Calculated properties

DFT (PBEsol) run on WTi3Mo2C6 in #12 finished: volume per atom = 10 Å³/atom
r2SCAN meta-GGA run on Co2AgAl in P-6m2, Zn substituting for Ag, 1 in 9 finished: near-Fermi-level density of states (DOS, window half-width ≈ 0.4 eV) = 0.555 states/eV per atom
HSE12 run on La2Rh3Ge in #166, La_Rh[0], 24-atom cell finished: near-Fermi-level density of states (DOS, window half-width ≈ 0.4 eV) = 0.389 states/eV per atom
DFT-LDA run on MgTa2O6 in P42/mnm, Co substituting for Mg, 1 in 4 finished: net spin magnetic moment per cell = 3.001 μB, largest on-site spin moment = 2.517 μB
DFT (PBEsol) run on Sc3SbSe2 in #15 finished: enthalpy of formation = -1.4 eV per atom
HSE06 hybrid DFT run on MgAuBiTe3 in #11, (110) facet, 7.8 Å film finished: calculated energy band gap = 1.5 eV
r2SCAN+SOC run on AgAu5Zn3Ga6 in #12, far pair finished: near-Fermi-level density of states (DOS, window half-width ≈ 0.4 eV) = 0.341 states/eV per atom
DFT (PBEsol) run on Fe5Sb4 in #87, (110) facet, 19.6 Å film finished: magnetization M = 0.9 Bohr magnetons per atom
r2SCAN+SOC run on NbMoN in #129, (110) facet, 8.7 Å film (remark: doubtful: it includes the strain energy of another functional's geometry) finished: E_surf = 2.4 J m⁻²
DFT (PBEsol) run on RhPt4Pd7 in P-3m1, Zn substituting for Pd (site 4 of 4), 3.57% Zn finished: near-Fermi-level density of states (DOS, window half-width ≈ 0.4 eV) = 1.558 states/eV per atom
HSE12s run on Ga2TeS, Zn substituting for Ga (next to 1 Ga, 1 S and 2 Te) in a sheet, 1 in 16 finished: calculated maximum gap around the Fermi energy = 1.165 eV, calculated occupied-unoccupied gap = 0.632 eV, net spin magnetic moment per cell = 1 μB, largest on-site spin moment = 0.167 μB
r2SCAN-L run on GaBiSe2Te in #156 finished: calculated energy band gap = 0.0 eV
r2SCAN+rVV10 run on C40 tungsten silicide, Cr_W, 1 in 9 finished: substitutional energy = 0.1 eV
r2SCAN meta-GGA run on La8Ge5Sn in #82, Ge_i[0], 28-atom cell, from the pure elements finished: E_f = 0.8 eV
r2SCAN+rVV10 run on Y6NiI10 in P-1, Te substituting for I (site 2 of 5), 5% Te finished: calculated occupied-unoccupied gap = 0.239 eV
HSE06 hybrid DFT run on Ni2Se3S, V_S[0] in a sheet, 36-atom cell, from the pure elements (remark: doubtful: it includes the strain energy of another functional's geometry) finished: E_f = 0.8 eV
DFT (PBEsol) run on Pb4SnSe4Te in #8 (remark: doubtful: it relaxed to a cell whose proportions differ from the given one's by over 8%) finished: volume per atom = 29 Å³/atom
N12 run on Heusler ZrAu2In, O_i[0], 32-atom cell, from the pure elements (remark: doubtful: it includes the strain energy of another functional's geometry) finished: E_f = -0.8 eV
PET-OMat-S (machine-learned potential) run on Mn2PtPd in #47, (110) facet, 6.6 Å film (remark: not the ground state) finished: E_surf = 1.3 J m⁻²
TASK run on Mg2CdSe3 in Cc, (010) surface, 12.7 Å film finished: EA = 2.7 eV
HISS run on IrRhZn4Si2 in #187, (11-20) facet, 4.0 Å film finished: calculated energy band gap = 0.0 eV
r2SCAN meta-GGA run on Sr5Cu2O8 in I4/mmm, neutral B interstitial, 45-atom cell, from the pure elements finished: E_f = -3.6 eV
HSE06 hybrid DFT run on TiTa3 in #123 finished: near-Fermi-level density of states (DOS, window half-width ≈ 0.4 eV) = 1.231 states/eV per atom
vdW-DF2 run on Fe8Pt in I4/mmm, (100) surface, 8.6 Å film finished: magnetization M = 2.2 Bohr magnetons per atom